Simulation summary

At the GGA-PBEsol level, wurtzite Si0.5Ge0.5 shows an incompressibility of 81 GPa.
At the PET-MAD-S 1.6 (machine-learned potential) level, InBAsSb (R3m, rhombohedral) shows an incompressibility of 66 GPa.
At the GGA-PBEsol level, AgCuCl2 (P3m1, trigonal) shows an incompressibility of 46 GPa.
At the GGA-PBEsol level, half-Heusler ScPdSb shows an incompressibility of 112 GPa.
At the MACE-MPA-0 (machine-learned potential) level, Co3Ni2Si10 (Immm, orthorhombic) shows an incompressibility of 188 GPa.
According to GGA-PBEsol, Pb3BPO3 (P63/mmc, hexagonal) has an incompressibility of 52 GPa.
At the PBE+D3(BJ) level, ordered W0.5Mo0.5SeTe (P-6m2, hexagonal) shows an incompressibility of 54 GPa.
At the PET-OMAD-S (machine-learned potential) level, elemental antimony (P6/mmm, hexagonal) shows an incompressibility of 65 GPa. As measured, Sb (R-3m) has a bulk modulus of 42 GPa (298 K).
At the PET-OMAD-S+D3(BJ) (machine-learned potential) level, elemental sulfur (P3121, trigonal) (remark: doubtful: it relaxed to a cell whose proportions differ from the given one's by over 8%) shows an incompressibility of 28 GPa. Measurements on S (orthorhombic, Fddd) find a bulk modulus of 7.7 GPa.
According to PBE+D4, wurtzite GaAs (P63mc) has an incompressibility of 70 GPa. As measured, GaAs (F-43m) has a bulk modulus of 75.5 GPa.
At the GGA-PBEsol level, PtAg3 (Pm-3m, cubic) shows an incompressibility of 153 GPa.
At the SevenNet-0 (machine-learned potential) level, Sr2PbTiO6 (P4mm, tetragonal) (remark: doubtful: it relaxed to a cell whose proportions differ from the given one's by over 8%) shows an incompressibility of 72 GPa.
At the PET-OMat-S (machine-learned potential) level, Hg6SSe2Te3 (P3m1, trigonal) shows an incompressibility of 36 GPa.
According to PET-OMAD-S (machine-learned potential), ordered BeZn0.5Cd1.5S0.5Se2.5 (P3m1, trigonal) has an incompressibility of 60 GPa.
According to SevenNet-l3i5 (machine-learned potential), CsTlI3 (Pm-3m, cubic) has an incompressibility of 13 GPa.
At the PET-OMat-S (machine-learned potential) level, CoCuAl2 (R3m) shows an incompressibility of 115 GPa.
At the LDA level, boron nitride (P-6m2, hexagonal) shows an incompressibility of 150 GPa. In experiments on BN (cubic, F-43m), the bulk modulus is 401 GPa (polycrystal, 298 K).
According to PET-OMat-S (machine-learned potential), AgCu2Al (F-43m, cubic) has an incompressibility of 116 GPa.
According to PET-OMat-S (machine-learned potential), SrMgO2 (Pnma, orthorhombic) has an incompressibility of 99 GPa.
At the PBEsol+U level, KLaZr2O6 (P4/mmm, tetragonal) shows an incompressibility of 167 GPa.
At the PET-OMat-S (machine-learned potential) level, Sc2BiFeO6 (Cm, monoclinic) shows an incompressibility of 54 GPa.
According to AM05, titanium (Fm-3m, cubic) has an incompressibility of 118 GPa. Experiment gives Ti (hexagonal, P63/mmc) a bulk modulus of 105 GPa.
According to PBEsol+D3(BJ), Ga2AlSb3 (P3m1, trigonal) has an incompressibility of 57 GPa.
At the PET-OMat-S (machine-learned potential) level, ordered Hg0.625Zn0.375S0.125Se0.875 (R3m, rhombohedral) shows an incompressibility of 47 GPa.